Compound; Space group; Theory; Cell volume per atom [Å³/atom]
Y5Si4; P21/c; r2SCAN; 23.4